First-principles data

[DFT (PBEsol)] In2Al3GaN6 [Cm] (remark: doubtful: it includes the strain energy of another functional's geometry): E_f = -0.75 eV/atom